Simulation summary

Ge3SSeTe in P3m1, neutral S vacancy, 24-atom cell, from the pure elements
functional: PET-OMAD-S (machine-learned potential)
defect formation enthalpy ΔH$_f$: 2.05 eV

IrPd$_2$NiGe$_2$ in #11, neutral nickel on the germanium site (Ni$_\text{Ge}$) (next to 3 Ir, 1 Ni and 5 Pd), relative to the pure elements, supercell of 24 atoms
functional: MACE-MPA-0 (machine-learned potential)
defect formation enthalpy ΔH$_f$: 1.74 eV

ordered Sn$_{0.5}$Ge$_{0.5}$O$_2$ in #65, neutral germanium vacancy (V$_\text{Ge}$), relative to the pure elements, supercell of 24 atoms
functional: PBEsol
defect formation enthalpy ΔH$_f$: 11.79 eV

TaWSSe$_3$ in #156, neutral tungsten on the selenium site (W$_\text{Se}$) (site 1 of 3), relative to the pure elements, supercell of 24 atoms
functional: optB88-vdW
remark: doubtful: it includes the strain energy of another functional's geometry
defect formation enthalpy ΔH$_f$: 4.87 eV

TaTiCN in P4/mmm, neutral Ti vacancy, 32-atom cell, from the pure elements
functional: r2SCAN
defect formation enthalpy ΔH$_f$: 4.20 eV

HfN in #194, neutral hafnium vacancy (V$_\text{Hf}$), 36-atom host supercell, Hf-rich regime
functional: rev-vdW-DF2
remark: doubtful: it includes the strain energy of another functional's geometry
defect formation enthalpy ΔH$_f$: 3.82 eV

AlGa2N3 in Imm2, neutral N vacancy (next to 1 Al and 3 Ga), 30-atom cell, from the pure elements
functional: PBEsol
defect formation enthalpy ΔH$_f$: 4.25 eV

YNi$_2$B$_2$C in #139, neutral interstitial boron (B$_\text{i}$), relative to the pure elements, supercell of 30 atoms
functional: SevenNet-0 (machine-learned potential)
defect formation enthalpy ΔH$_f$: 1.14 eV